Computed values

When monoclinic ordered CdS₀.₂Te₀.₄Se₀.₄ in C2/m, monoclinic is calculated with DFT-PBEsol (remark: doubtful: the cell and its end members may not have kept one structure), the ΔE_mix vs. I4/m Cd₅SSe₄ and I4/m Cd₅STe₄ is 12.78 meV/atom.